First-principles data

Rb2ZnF5 (P4/mmm) | r²SCAN | DOS effective mass md* of the conduction band 32 m₀ | Nc at 300 K 4.5e+21 cm^-3 | hole effective mass 2.3 m₀ | valence band DOS mass 5.5 m₀ | Nv at 300 K 3.3e+20 cm^-3 | valence-band separation Ev1 − Ev2 within the VBM spin channel 0.73 eV
monoclinic silicon arsenide | r2SCAN+rVV10 | electron effective mass 0.40 m₀
K2Co3ScF12 (C2/m, #12) | HSE | max abs(m) in Co atomic spheres 3.19 μ_B
Y2Rh5ZnGe2 (P4/mbm, #127) | r²SCAN | intraband plasma frequency 2.80 eV | root-mean-square Fermi velocity 5.15 ×10⁵ m/s | product of electrical resistivity ρ and carrier mean free path λ 33.6 ×10⁻¹⁶ Ω m² | lowest plasma frequency ωp 1.64 eV | maximum Drude plasma frequency 4.25 eV | best-axis ρλ 15.3 ×10⁻¹⁶ Ω m²
NaLiSeO4 (I-4, #82) | r²SCAN | VB1–VB2 splitting 0.00 eV
IrInGe (P4/nmm, #129) | r²SCAN | EFG tensor eigenvalue Vzz for In -2.12 ×10²¹ V/m² | (Vxx − Vyy)/Vzz at the In site 0.00 | abs(CQ) for In 39.6 MHz | max. NQR freq. (In) 6.59 MHz | EFG tensor eigenvalue Vzz for Ge 2.20 ×10²¹ V/m² | (Vxx − Vyy)/Vzz at the Ge site 0.00
Sc4Ir3Pt (R-3m, #166) | r²SCAN | reflection dip wavelength λ_dip 470 nm | dip reflectivity R_dip 26 %
Ag2NbVS4 (P-6m2, #187) | r²SCAN | maximum spin moment within an atomic sphere 1.07 μ_B
WO(PO4) (C2/c, #15) | r2SCAN+U | mean atoms-in-molecules (AIM) charge on W 3.03 e | mean atoms-in-molecules (AIM) charge on P 3.91 e | mean atoms-in-molecules (AIM) charge on O -1.39 e
Ba2Zn3Si4 (C2/m, #12) | r²SCAN | reflectance at 450 nm 50 % | reflectance at 550 nm 48 % | reflectance at 633 nm 49 % | reflectance at 650 nm 50 %
C14H14N8NiO2 (P2_1/c, #14) | r2SCAN+rVV10 | energy above hull (E_hull) 283 meV per atom | cohesive energy per atom 4.90 eV atom⁻¹ | crystallographic density Dx 1.74 g/cm³
InAl2SnS6 (C2/c, #15) | r²SCAN | modulus of elasticity in shear 25.6 GPa | Young's modulus E 67.9 GPa | Poisson coefficient 0.32 | crystallographic density Dx 3.60 g/cm³ | bulk modulus −V(∂P/∂V) 64.4 GPa | universal anisotropy index A^U 1.0